{"formula": "manganese boride (MnB)", "sg": "#63", "xc": "r2SCAN with spin–orbit coupling", "magnetocrystalline anisotropy energy per unit volume [MJ/m³]": 0.30, "MCA energy [meV per magnetic atom]": 0.031, "magnetic anisotropy field H_K [T]": 0.51, "dimensionless magnetic hardness (κ)": 0.42, "upper bound on (BH)_max [kJ/m³]": 386}
{"formula": "manganese iron carbide (Mn2FeC)", "sg": "#14", "xc": "r2SCAN with spin–orbit coupling", "magnetocrystalline anisotropy energy per unit volume [MJ/m³]": 0.38, "MCA energy [meV per magnetic atom]": 0.032, "magnetic anisotropy field H_K [T]": 1.7, "dimensionless magnetic hardness (κ)": 1.21, "upper bound on (BH)_max [kJ/m³]": 64}
{"formula": "CrCo2", "sg": "Cmcm", "xc": "r2SCAN with spin–orbit coupling", "magnetocrystalline anisotropy energy per unit volume [MJ/m³]": 0.63, "MCA energy [meV per magnetic atom]": 0.045, "magnetic anisotropy field H_K [T]": 1.5, "dimensionless magnetic hardness (κ)": 0.83, "upper bound on (BH)_max [kJ/m³]": 229}
{"formula": "Mn-Fe compound Mn2Fe", "sg": "#63", "xc": "r2SCAN with spin–orbit coupling", "magnetocrystalline anisotropy energy per unit volume [MJ/m³]": 0.27, "MCA energy [meV per magnetic atom]": 0.022}
{"formula": "CoPd9Au2", "sg": "P4/mmm", "xc": "r2SCAN with spin–orbit coupling", "magnetocrystalline anisotropy energy per unit volume [MJ/m³]": 0.75, "MCA energy [meV per magnetic atom]": 0.86, "magnetic anisotropy field H_K [T]": 7.1, "dimensionless magnetic hardness (κ)": 3.63, "upper bound on (BH)_max [kJ/m³]": 14}
{"formula": "VMn2Ru3", "sg": "P4/mmm", "xc": "r2SCAN with spin–orbit coupling", "magnetocrystalline anisotropy energy per unit volume [MJ/m³]": 1.09, "MCA energy [meV per magnetic atom]": 0.27}
{"formula": "titanium manganese antimonide (Ti2Mn3Sb2)", "sg": "#160", "xc": "r2SCAN with spin–orbit coupling", "magnetocrystalline anisotropy energy per unit volume [MJ/m³]": -0.066, "MCA energy [meV per magnetic atom]": -0.010}
{"formula": "chromium tungsten fluoride (CrWF6)", "sg": "#148", "xc": "r2SCAN with spin–orbit coupling", "magnetocrystalline anisotropy energy per unit volume [MJ/m³]": -4.64, "MCA energy [meV per magnetic atom]": -1.5}
{"formula": "Fe5Co2", "sg": "C2/m", "xc": "r2SCAN with spin–orbit coupling", "magnetocrystalline anisotropy energy per unit volume [MJ/m³]": 0.18, "MCA energy [meV per magnetic atom]": 0.013, "magnetic anisotropy field H_K [T]": 0.19, "upper bound on (BH)_max [kJ/m³]": 341}
{"formula": "Ta-Co-Au compound TaCoAu", "sg": "#107", "xc": "r2SCAN with spin–orbit coupling", "magnetocrystalline anisotropy energy per unit volume [MJ/m³]": 0.77, "MCA energy [meV per magnetic atom]": 0.22}
{"formula": "MgCr2O2(PO4)2", "sg": "#2", "xc": "r2SCAN with spin–orbit coupling", "magnetocrystalline anisotropy energy per unit volume [MJ/m³]": 0.27, "MCA energy [meV per magnetic atom]": 0.14, "magnetic anisotropy field H_K [T]": 2.3, "dimensionless magnetic hardness (κ)": 2.01, "upper bound on (BH)_max [kJ/m³]": 16}
{"formula": "Fe-Ir-Zn compound Fe4Ir5Zn", "sg": "#123", "xc": "r2SCAN with spin–orbit coupling", "magnetocrystalline anisotropy energy per unit volume [MJ/m³]": -1.52, "MCA energy [meV per magnetic atom]": -0.32}
{"formula": "radium iron selenide (RaFe2Se4)", "sg": "#87", "xc": "r2SCAN with spin–orbit coupling", "magnetocrystalline anisotropy energy per unit volume [MJ/m³]": -0.24}
{"formula": "Mn-Rh-Pd compound Mn3RhPd12", "sg": "#123", "xc": "r2SCAN with spin–orbit coupling", "magnetocrystalline anisotropy energy per unit volume [MJ/m³]": 0.69, "MCA energy [meV per magnetic atom]": 0.25, "magnetic anisotropy field H_K [T]": 2.0, "dimensionless magnetic hardness (κ)": 1.08, "upper bound on (BH)_max [kJ/m³]": 148}
{"formula": "Fe", "sg": "#166", "xc": "r2SCAN with spin–orbit coupling", "magnetocrystalline anisotropy energy per unit volume [MJ/m³]": -1.14, "MCA energy [meV per magnetic atom]": -0.086, "experiment": "Fe (Im-3m): magnetic anisotropy constant = 0.0481 MJ/m³ (273 K, torque)"}
{"formula": "Co4IrGa5", "sg": "P4/mmm", "xc": "r2SCAN with spin–orbit coupling", "magnetocrystalline anisotropy energy per unit volume [MJ/m³]": 0.31, "MCA energy [meV per magnetic atom]": 0.058}
{"formula": "potassium vanadium chloride (K3V2Cl9)", "sg": "#194", "xc": "r2SCAN with spin–orbit coupling", "magnetocrystalline anisotropy energy per unit volume [MJ/m³]": -0.15, "MCA energy [meV per magnetic atom]": -0.16}
{"formula": "Mn2Ni3Si", "sg": "P63/mmc", "xc": "r2SCAN with spin–orbit coupling", "magnetocrystalline anisotropy energy per unit volume [MJ/m³]": 0.25, "MCA energy [meV per magnetic atom]": 0.055}
{"formula": "GdHS", "sg": "#187", "xc": "r2SCAN with spin–orbit coupling", "magnetocrystalline anisotropy energy per unit volume [MJ/m³]": 0.047, "MCA energy [meV per magnetic atom]": 0.014}
{"formula": "Hf-Co-Au compound Hf3Co8Au", "sg": "#156", "xc": "r2SCAN with spin–orbit coupling", "magnetocrystalline anisotropy energy per unit volume [MJ/m³]": 1.62, "MCA energy [meV per magnetic atom]": 0.20, "magnetic anisotropy field H_K [T]": 5.4, "dimensionless magnetic hardness (κ)": 1.89, "upper bound on (BH)_max [kJ/m³]": 114}
{"formula": "LaFeGeN", "sg": "#129", "xc": "r2SCAN with spin–orbit coupling", "magnetocrystalline anisotropy energy per unit volume [MJ/m³]": -0.042, "MCA energy [meV per magnetic atom]": -0.017}
{"formula": "NaGdRe4O16·4H2O", "sg": "#118", "xc": "r2SCAN with spin–orbit coupling", "magnetocrystalline anisotropy energy per unit volume [MJ/m³]": -0.0014, "MCA energy [meV per magnetic atom]": -0.0040}
{"formula": "niobium iron phosphide (Nb4FeP)", "sg": "#124", "xc": "r2SCAN with spin–orbit coupling", "magnetocrystalline anisotropy energy per unit volume [MJ/m³]": -0.62, "MCA energy [meV per magnetic atom]": -0.37}
{"formula": "barium manganese ruthenium arsenide (BaMnRuAs2)", "sg": "#119", "xc": "r2SCAN with spin–orbit coupling", "magnetocrystalline anisotropy energy per unit volume [MJ/m³]": 0.38, "MCA energy [meV per magnetic atom]": 0.26, "magnetic anisotropy field H_K [T]": 3.4, "dimensionless magnetic hardness (κ)": 2.49, "upper bound on (BH)_max [kJ/m³]": 15}
{"formula": "Ni-Pd-Pt compound Ni2PdPt3", "sg": "#123", "xc": "r2SCAN with spin–orbit coupling", "magnetocrystalline anisotropy energy per unit volume [MJ/m³]": 0.45, "MCA energy [meV per magnetic atom]": 0.11}
{"formula": "molybdenum chromium boride (Mo2CrB2)", "sg": "#71", "xc": "r2SCAN with spin–orbit coupling", "magnetocrystalline anisotropy energy per unit volume [MJ/m³]": 0.057, "MCA energy [meV per magnetic atom]": 0.019, "spin magnetization [T]": 0.05}
{"formula": "TaCoNiPt", "sg": "Pmmm", "xc": "r2SCAN with spin–orbit coupling", "magnetocrystalline anisotropy energy per unit volume [MJ/m³]": 0.37, "MCA energy [meV per magnetic atom]": 0.12}
{"formula": "Co-Ir compound Co3Ir2", "sg": "#12", "xc": "r2SCAN with spin–orbit coupling", "magnetocrystalline anisotropy energy per unit volume [MJ/m³]": 0.69, "MCA energy [meV per magnetic atom]": 0.090, "magnetic anisotropy field H_K [T]": 1.3, "dimensionless magnetic hardness (κ)": 0.70, "upper bound on (BH)_max [kJ/m³]": 352}
{"formula": "TlCrHfSe4", "sg": "P2/m", "xc": "r2SCAN with spin–orbit coupling", "magnetocrystalline anisotropy energy per unit volume [MJ/m³]": 0.0011, "MCA energy [meV per magnetic atom]": 0.0013}
{"formula": "C18H14MnN8O4", "sg": "#2", "xc": "r2SCAN with spin–orbit coupling", "magnetocrystalline anisotropy energy per unit volume [MJ/m³]": 0.0025, "MCA energy [meV per magnetic atom]": 0.0081}
{"formula": "Fe-Ru-Ir compound FeRuIr2", "sg": "#123", "xc": "r2SCAN with spin–orbit coupling", "magnetocrystalline anisotropy energy per unit volume [MJ/m³]": -5.99, "MCA energy [meV per magnetic atom]": -2.0}
{"formula": "CrFeCo2", "sg": "Imm2", "xc": "r2SCAN with spin–orbit coupling", "magnetocrystalline anisotropy energy per unit volume [MJ/m³]": 0.68, "MCA energy [meV per magnetic atom]": 0.049}